Calculated properties

Formula & Space group & Theory & Result \\
\hline
monoclinic MgZr$_{3}$Sc$_{3}$Sn & Pm, No. 6 & DFT-r2SCAN & calculated density 5.028 g/cm3; mean nearest-neighbor separation 3.118 Å; lattice parameter along the a axis 6.329 Å; b-axis length 5.188 Å; cell length c 6.376 Å; lattice angle β of the conventional cell 119.5 ° \\
tetragonal Mg$_{4}$AsSe$_{2}$I & I$\bar{4}$, No. 82 & DFT-HSE06 & calculated density 3.310 g/cm3; mean nearest-neighbor separation 2.591 Å; lattice parameter along the a axis 6.119 Å; cell length c 12.24 Å; mean Mg–neighbor distance (3 nearest neighbors) 2.566 Å \\